MnAl5 [P2_1/m, #11], Al_i^{0} defect, 36-atom cell / r2SCAN+rVV10 / mean density of states in a window of roughly ±0.4 eV centred on EF: 0.425 states/eV per atom
Pd5Cu7 [C2/m, #12], Pt_Pd defect (next to 10 Cu and 2 Pd), 6.67% Pt / DFT-HSE06 / mean density of states in a window of roughly ±0.4 eV centred on EF: 0.254 states/eV per atom
ScAgZn2 [Fm-3m], Lu substituting for Sc, 1 in 8 / DFT-PBEsol / mean density of states in a window of roughly ±0.4 eV centred on EF: 0.369 states/eV per atom
Ti3CAsN [P-3m1, #164], S_N defect, 1 in 8 / TASK / mean density of states in a window of roughly ±0.4 eV centred on EF: 0.373 states/eV per atom
Chevrel-phase Mo6BiSe8, V_Se^{0} defect (3-fold site), 30-atom cell / HSE12 / mean density of states in a window of roughly ±0.4 eV centred on EF: 0.187 states/eV per atom
Fe6GaGe [P4/mmm, #123] / DFT (LDA) / mean density of states in a window of roughly ±0.4 eV centred on EF: 0.974 states/eV per atom / near-EF spin polarization: -12.61 % / highest spin magnetic moment among all atomic sites: 2.492 Bohr magnetons
Y3PdCu2 [P4/mmm, #123], V_Y^{0} defect (next to 4 Cu and 4 Pd), 24-atom cell / DFT-HSE06 / mean density of states in a window of roughly ±0.4 eV centred on EF: 0.590 states/eV per atom
Sc5S2 [C2/c] / HSE12s / mean density of states in a window of roughly ±0.4 eV centred on EF: 0.662 states/eV per atom
D022 TaPd3 [I4/mmm] / r2SCAN+D3(BJ) / mean density of states in a window of roughly ±0.4 eV centred on EF: 0.367 states/eV per atom
NbW2S5Te [Cm, #8], As_S defect (site 2 of 5), 6.67% As / r2SCAN+D3(BJ) / mean density of states in a window of roughly ±0.4 eV centred on EF: 0.435 states/eV per atom
CoNi7 [Fm-3m, #225], Pt_Ni defect (next to 12 Ni), 1 in 28 / DFT-r2SCAN / mean density of states in a window of roughly ±0.4 eV centred on EF: 0.992 states/eV per atom / near-EF spin polarization: -70.96 % / cell spin magnetic moment: 27.44 Bohr magnetons / highest spin magnetic moment among all atomic sites: 1.965 Bohr magnetons
TiAl2 [P2/m, #10] / DFT-HSE06 / mean density of states in a window of roughly ±0.4 eV centred on EF: 0.322 states/eV per atom
Hf2TiNi4Ge4 [Immm, #71], Ge_Ni^{0} defect, 33-atom cell / DFT-HSE06 / mean density of states in a window of roughly ±0.4 eV centred on EF: 0.315 states/eV per atom
ScNi2P2 [P-3m1], Nb substituting for Sc, 1 in 6 / DFT-r2SCAN / mean density of states in a window of roughly ±0.4 eV centred on EF: 0.664 states/eV per atom
Fe2RuIr8 [C2/m, #12] / DFT (LDA) (remark: not the ground state) / mean density of states in a window of roughly ±0.4 eV centred on EF: 1.001 states/eV per atom / near-EF spin polarization: -3.23 % / highest spin magnetic moment among all atomic sites: 2.182 Bohr magnetons
La2AgCu4Ge3 [P-4m2, #115], Ga_Ge defect (4-fold site), 1 in 12 / DFT-r2SCAN / mean density of states in a window of roughly ±0.4 eV centred on EF: 0.398 states/eV per atom
L12 TiAl3 [Pm-3m], Mg substituting for Ti, 1 in 8 / DFT-PBEsol / mean density of states in a window of roughly ±0.4 eV centred on EF: 0.538 states/eV per atom
CaNi4Au8 [C2/m, #12] / BLYP / mean density of states in a window of roughly ±0.4 eV centred on EF: 0.743 states/eV per atom
NbAu2Zn3 [P4/mmm, #123], V_Nb^{0} defect, 24-atom cell / DFT-PBEsol / mean density of states in a window of roughly ±0.4 eV centred on EF: 0.464 states/eV per atom
PdPt3Cu2Al2 [Fmm2, #42] / DFT-HSE06 / mean density of states in a window of roughly ±0.4 eV centred on EF: 0.178 states/eV per atom / shear modulus (VRH average): 73.61 GPa / polycrystalline Young's modulus (Hill): 196.2 GPa / highest zone-center phonon frequency of the computed cell: 343.6 cm-1 / mixing enthalpy with respect to Pmmm Pt2CuAl and Pmmm Pd2CuAl: -4.408 meV/atom / Poisson's ratio (Hill): 0.332
Co2NiAgAl4 [C2/m, #12], Ir_Co defect, 1 in 8 / BLYP / mean density of states in a window of roughly ±0.4 eV centred on EF: 0.449 states/eV per atom
RuO2 [P4_2/mnm, #136], Zr_Ru defect, 12.5% Zr / DFT (LDA) / mean density of states in a window of roughly ±0.4 eV centred on EF: 0.666 states/eV per atom
Ni4CuIn [F-43m, #216], V_Ni^{0} defect, 24-atom cell / DFT-r2SCAN / mean density of states in a window of roughly ±0.4 eV centred on EF: 0.810 states/eV per atom / near-EF spin polarization: -30.91 % / highest spin magnetic moment among all atomic sites: 0.504 Bohr magnetons
BaZnSn2 [C2/c, #15], Cu_Zn defect, 1 in 8 / DFT-PBEsol / mean density of states in a window of roughly ±0.4 eV centred on EF: 0.309 states/eV per atom
Ti3MoRh2 [P-3m1], Ru substituting for Rh (next to 8 Ti), 1 in 12 / r2SCAN+SOC / mean density of states in a window of roughly ±0.4 eV centred on EF: 0.416 states/eV per atom
V3Co [Pm-3n, #223] / vdW-DF3-opt2 / mean density of states in a window of roughly ±0.4 eV centred on EF: 1.055 states/eV per atom
Sc7Te [Cmcm] / DFT (LDA) / mean density of states in a window of roughly ±0.4 eV centred on EF: 1.381 states/eV per atom
HfZrVS6 [R3, #146], Hf_i^{0} defect, 36-atom cell / DFT-r2SCAN / mean density of states in a window of roughly ±0.4 eV centred on EF: 0.172 states/eV per atom / near-EF spin polarization: 96.95 % / cell spin magnetic moment: 8 Bohr magnetons / highest spin magnetic moment among all atomic sites: 1.751 Bohr magnetons
Co2NiCuAl4 [P4/mmm, #123] / DFT-PBEsol / mean density of states in a window of roughly ±0.4 eV centred on EF: 0.538 states/eV per atom / near-EF spin polarization: -4.23 % / highest spin magnetic moment among all atomic sites: 0.284 Bohr magnetons
NbRh [P2/m, #10] / mBEEF / mean density of states in a window of roughly ±0.4 eV centred on EF: 0.934 states/eV per atom
Hf3Zr13W2P18 [C2, #5], far pair / DFT-r2SCAN / mean density of states in a window of roughly ±0.4 eV centred on EF: 0.522 states/eV per atom
LaYSeS [R3m, #160] / DFT (LDA) / mean density of states in a window of roughly ±0.4 eV centred on EF: 0.480 states/eV per atom